Simulation summary

* amorphous Hf0.52Y0.48O1.76: r2SCAN+rVV10 (remark: a learned potential made the glass) density ρ 7.499 g/cc, E-modulus 133 GPa, mean cation coordination number 6.45, avg. bond length 2.207 Å, formation energy -3.81 eV atom⁻¹
* amorphous Hf59Al41 oxynitride with 9% N: r2SCAN+rVV10 (remark: a learned potential made the glass) density ρ 7.411 g/cc, E-modulus 146 GPa, mean cation coordination number 5.64, avg. bond length 2.020 Å, formation energy -3.34 eV atom⁻¹
* amorphous La50Hf20Y16Ta14 oxide: r2SCAN+rVV10 (remark: a learned potential made the glass) density ρ 6.996 g/cc, E-modulus 98.8 GPa, mean cation coordination number 6.49, avg. bond length 2.324 Å, formation energy -3.68 eV atom⁻¹
* amorphous Mg0.5Si0.5O1.5: r2SCAN+rVV10 (remark: a learned potential made the glass) density ρ 2.738 g/cc, E-modulus 90.1 GPa, mean cation coordination number 4.40, avg. bond length 1.846 Å, formation energy -2.98 eV atom⁻¹
* amorphous Al54Hf41Ta5 oxide: r2SCAN+rVV10 (remark: a learned potential made the glass) density ρ 6.475 g/cc, E-modulus 145 GPa, mean cation coordination number 5.34, avg. bond length 1.956 Å, formation energy -3.42 eV atom⁻¹
* amorphous Si23Te77: r2SCAN+rVV10 (remark: a learned potential made the glass) density ρ 4.783 g/cc, E-modulus 16.9 GPa, mean coordination number 2.50, avg. bond length 2.607 Å, formation energy 0.0455 eV atom⁻¹
* amorphous Al44B25Li24Si7 oxide: r2SCAN+rVV10 (remark: a learned potential made the glass) density ρ 2.548 g/cc, E-modulus 91.4 GPa, mean cation coordination number 3.97, avg. bond length 1.749 Å, formation energy -2.89 eV atom⁻¹
* amorphous Al20Co60Fe9Ta11: r2SCAN meta-GGA (remark: a learned potential made the glass) density ρ 8.819 g/cc, mean coordination number 12.5, avg. bond length 2.602 Å, formation energy -0.0560 eV atom⁻¹
* amorphous Fe74B20P6: r2SCAN meta-GGA (remark: a learned potential made the glass) density ρ 7.161 g/cc, mean coordination number 12.0, avg. bond length 2.459 Å, formation energy -0.0373 eV atom⁻¹
* amorphous Ge13Sb7Se80: r2SCAN+rVV10 (remark: a learned potential made the glass) density ρ 4.404 g/cc, E-modulus 14.5 GPa, mean coordination number 2.34, avg. bond length 2.421 Å, formation energy -0.0729 eV atom⁻¹
* amorphous Sn62In26Zn12 oxide: r2SCAN+rVV10 (remark: a learned potential made the glass) density ρ 6.539 g/cc, E-modulus 120 GPa, mean cation coordination number 5.65, avg. bond length 2.086 Å, formation energy -1.74 eV atom⁻¹
* amorphous Hf0.65Si0.35O2: r2SCAN+rVV10 (remark: a learned potential made the glass) density ρ 6.758 g/cc, E-modulus 107 GPa, mean cation coordination number 5.42, avg. bond length 1.984 Å, formation energy -3.41 eV atom⁻¹
* amorphous Ge17Sb20Se57Te6: r2SCAN+rVV10 (remark: a learned potential made the glass) density ρ 4.785 g/cc, E-modulus 17.9 GPa, mean coordination number 2.59, avg. bond length 2.526 Å, formation energy -0.183 eV atom⁻¹
* amorphous B16Fe74W10: r2SCAN meta-GGA (remark: a learned potential made the glass) density ρ 9.047 g/cc, mean coordination number 12.4, avg. bond length 2.534 Å, formation energy 0.125 eV atom⁻¹
* amorphous As11Ge6Se83: r2SCAN+rVV10 (remark: a learned potential made the glass) density ρ 4.256 g/cc, E-modulus 12.6 GPa, mean coordination number 2.23, avg. bond length 2.383 Å, formation energy 0.00651 eV atom⁻¹
* amorphous B24Co56Hf20: r2SCAN meta-GGA (remark: a learned potential made the glass) density ρ 10.44 g/cc, avg. bond length 2.512 Å, formation energy -0.201 eV atom⁻¹